PtNiGa2 (P4/mmm), (110) surface, 4.2 Å film; PBEsol; mean distance to the nearest neighbour 2.525 Å; distance between the film's outermost nuclei 2.319 Å; shortest distance between two atoms 2.496 Å
Bi2ScSbSe2Te4 (Pm), two-dimensional structure, 1-layer-thick film; HSE06; calculated smallest direct gap 1.751 eV
Nb2CSn MAX phase, neutral native C interstitial, calculated in a cell of 32 atoms; PBEsol; density of states within about 0.4 eV of the Fermi level 0.504 states/eV per atom
Fe2Ni3 (Immm), (0 0 1)-oriented surface, t_film = 12.6 Å; EAM (force field); surface energy 2.0 J/m2
NaSnP (P6_3mc), (11-20)-oriented surface, t_film = 9.8 Å; r2SCAN; surface energy 0.7 J/m2
cubic perovskite KMgF3; PBEsol; calculated band gap 7.1 eV
ordered Sn0.375Si0.625 (R3m), Sb-for-Si substitution (site 4 of 5), doped at 1 in 20, biaxially strained by +1.6% in the (0001) plane; LDA; substitution energy 0.2 eV
InAlO3 (C2/m); LDA; bulk modulus 180 GPa
In2NP (R3m); PBEsol; lattice constant a 3.818 Å; lattice constant c 19.15 Å
ZrSSe (P3m1), two-dimensional structure, layer count 3; rev-vdW-DF2 (remark: doubtful); ionization potential 5.9 eV
SnCO4 (I-4), (1 0 0)-oriented surface, t_film = 7.3 Å; HSE06@PBE; ionization potential 9.4 eV
Bi2O2Se (I4/mmm), (1 0 1)-oriented surface, t_film = 11.1 Å; r²SCAN+D4; ionization potential 4.7 eV [measured: Bi2O2Se (I4/mmm): ionisation energy = 5.1 eV (n-type, valence band level)]
MnCo2ZnF8 (Pm); PBE; magnetic moment 0.9 μB/atom
In2CTe (R3m), (11-20)-oriented surface, t_film = 7.9 Å; LDA; electron affinity 4.4 eV
Ge3Si13 (Pm), neutral Si vacancy (site 10 of 13), 32-atom cell; HSE06 (remark: doubtful); net spin moment of the cell 0.500 μB; largest spin moment on one atom 0.073 μB
NbMoCN (P3m1), P-for-C substitution, on 1 of 9 sublattice sites; optB88-vdW; density of states within about 0.4 eV of the Fermi level 0.319 states/eV per atom
TiSiO4 (C2); GLLB-SC; calculated band gap 5.9 eV
willemite-II Si3N4; r2SCAN; calculated widest gap near the Fermi level 4.670 eV; calculated gap between filled and empty levels 4.670 eV [measured: Si3N4 (amorphous): band gap = 5.0 eV (stoichiometric)]
WVO4 (Cmmm); PBE; volume 11 Å³/atom
VTaC2 (R-3m), (10-10)-oriented surface, t_film = 5.3 Å; LDA; work function 4.3 eV
GaP (I-4m2), neutral Ga vacancy, +1.2% biaxial strain in the (001) plane, 32-atom supercell; PBE; mean outward shift of the defect site's first shell of neighbours -0.066 Å; largest shift of a host atom 0.069 Å
GaAlO3 (R32), neutral Ga vacancy, 40-atom cell; PBE+D3; net spin moment of the cell 3 μB; largest spin moment on one atom 0.514 μB
ferroelectric LiNbO3, (11-20)-oriented surface, t_film = 10.3 Å; optB88-vdW (remark: doubtful: it includes the strain energy of another functional's geometry); surface energy 1.3 J/m2
NiCu (C2/m), (110) surface, 4.7 Å film; WC; work function 4.3 eV
NaCuO2 (C2/m), Li substituting for Na, 1 in 12; PBE; calculated widest gap near the Fermi level 0.469 eV; calculated gap between filled and empty levels 0.469 eV
ordered PbS0.8Se0.2 (I4/mmm); LDA; volume 25 Å³/atom
Al2Cu (C2/m), (1 0 0)-oriented surface, t_film = 11.9 Å; LDA; density of states within about 0.2 eV of the Fermi level 0.317 states/eV per atom
MnFeNi6 (P4/mmm); LDA; density of states within about 0.4 eV of the Fermi level 0.801 states/eV per atom; spin polarisation near the Fermi level -25.57 %; largest spin moment on one atom 3.422 μB
Cd3S2Se (P-3m1), (11-20)-oriented surface, t_film = 7.7 Å; r2SCAN; calculated smallest direct gap 0.612 eV
CdMnTe2 (Pmn2_1), (1 0 0)-oriented surface, t_film = 9.2 Å; PBE (remark: not the ground state); magnetic moment 1.2 μB/atom
AgAlCl4 (C2/m); LDA; calculated band gap 2.7 eV
GaAl2N3 (Cmc21), (100) surface, 4.7 Å film; RPBE; electron affinity 3.3 eV